AuRbI$_{2}$Br (P$\bar{1}$, No. 2) | GGA-PBEsol (remark: doubtful: the gap is so narrow that the bands may be inverted) | electron effective mass 0.12 m_e
Ni$_{3}$Co$_{2}$Fe$_{5}$ (P2/m, No. 10), (110) surface, 8.5 Å slab | GGA-PBEsol | vacuum work function 4.55 eV
PtTiSTe$_{3}$ (Pm, No. 6), 2D form, 2-layer-thick film | PBE+D3(BJ) | mean nearest-neighbour (NN) spacing 2.546 Å | out-of-plane distance between the outermost atoms 9.596 Å | average spacing between neighboring layers 6.151 Å
In$_{3}$As$_{2}$Sb (P1, No. 1), Cd replacing In (site 6 of 6), on 1 of 12 sublattice sites | PET-MAD-S 1.6 (machine-learned potential) | substitutional energy 0.64 eV
Mo$_{3}$NbS$_{8}$ (Pmm2, No. 25), In replacing Mo (site 1 of 3), on 1 of 6 sublattice sites | DFT-LDA (remark: doubtful: it includes the strain energy of another functional's geometry) | substitutional energy 5.51 eV
4H-SiC (P63mc), neutral C vacancy (site 2 of 2), under -0.75% of biaxial strain in the (0001) plane, 32-atom cell, C-rich | GGA-PBEsol (remark: doubtful: it includes the strain energy of another functional's geometry) | formation energy E$_{f}$ 3.90 eV
Al$_{5}$GaAs$_{5}$P (Pm, No. 6) | PET-OMAD-S (machine-learned potential) | polycrystalline shear modulus in the Voigt-Reuss-Hill approximation 37.02 GPa | VRH Young's modulus 94.23 GPa | highest phonon frequency at q = 0 for the cell used in the calculation 419.2 cm⁻¹ | GaAl$_{5}$As$_{6}$–GaAl$_{5}$P$_{6}$ mixing energy (Pmm2 endmembers as reference) 0.564 meV atom⁻¹
ScKO$_{2}$ (R$\bar{3}$m, No. 166) | PBE+SOC | calculated maximum gap around the Fermi energy 3.689 eV | calculated energy separation between the highest filled and lowest empty states 3.689 eV
YNbSi4 (Amm2) | RPBE (remark: doubtful: it includes the strain energy of another functional's geometry) | ΔH$_{f}$ -0.45 eV per atom
cubic perovskite lithium barium fluoride, Mg replacing Li, on 1 of 8 sublattice sites | GGA-PBEsol | substitutional energy 2.19 eV
HfGeO$_{4}$ (hafnium germanate) (Cmmm, No. 65), (100) surface, 9.9 Å slab | GGA-PBE | CBM depth below vacuum 7.03 eV
AlGa$_{2}$As$_{2}$Sb (Cm, No. 8), Bi replacing Sb, on 1 of 6 sublattice sites | GGA-PBE | substitutional energy 0.52 eV
IrTaSi (Pnma, No. 62), (010) surface, 3.8 Å slab | GGA-PBEsol | electronic density of states near the Fermi level (within about 0.2 eV) 0.797 states/eV per atom
ordered NiGe$_{0.5}$Si$_{0.5}$ (P2$_{1}$, No. 4) | GGA-PBEsol | min. internuclear distance 2.333 Å
L10 iron palladium | MEAM (force field) | average volume per atom 13.6 A^3/atom
NbWC2 (P-6m2), P substituting for C (next to 3 Nb and 3 W), 1 in 16 | GGA-PBEsol | electronic density of states near the Fermi level (within about 0.4 eV) 0.364 states/eV per atom